Calculated properties

formula  symmetry  case  method  remark  result
Ti₂Ru₃Al₃  P-4m2  -  PBE  -  density of states N(E) averaged over approximately EF ± 0.4 eV 0.611 states/eV per atom
Pb₃ZrTi₂O₉  Pm  iron at the titanium position (6-fold site), 1 of 4 replaced  PBEsol  doubtful  theoretical ε(lowest unoccupied) − ε(highest occupied) 0.533 eV
Al₂GaP₃  Cmc2₁  -  MACE-MPA-0 (machine-learned potential)  -  V/N 20.9 Å³ per atom
SnGe4SiN8  Pm  S substituting for N (site 5 of 8), 12.5% S  r²SCAN  -  a 8.653 Å; b 3.189 Å; cell parameter along the c axis 8.430 Å; average bond length at the dopant site (3 nearest neighbors) 2.373 Å; atomic volume change ΔΩ/Ω0 11.44 %
Cs₂PtI₆  Fm-3m  tellurium at the iodine position, x_Te = 16.7%  TPSS  -  total spin magnetic moment of the cell 1 μ_B; largest local spin magnetic moment μ_spin 0.404 μ_B
ScAlInN₃  Cc  -  MACE-MPA-0 (machine-learned potential)  -  ΔHf -0.99 eV/atom
TaGa₃  I4/mmm  (100)-oriented surface, 7.7 Å slab  PBE  -  work function 4.43 eV
MgZnGe₂O₆  C2/c  -  r²SCAN  doubtful  directionally averaged hole effective mass (harmonic mean) 2.622 m_0
PbSnO₂  P4/nmm  nanosheet, thickness of 2 layers  PBE+D3(BJ)  -  average nearest-neighbour interatomic distance 2.275 Å; out-of-plane distance between the outermost atoms 7.234 Å; avg. interlayer spacing 4.798 Å
TaNbAsP  Imm2  (100) surface, 10.0 Å film  LDA  -  specific surface energy 2.83 J/m2
In₂GaN₂As  C2  -  PBEsol  -  density of states N(E) averaged over approximately EF ± 0.4 eV 0.161 states/eV per atom
Ba₃SrO₂I₄  Cm  -  PBE  -  V/N 36.6 Å³ per atom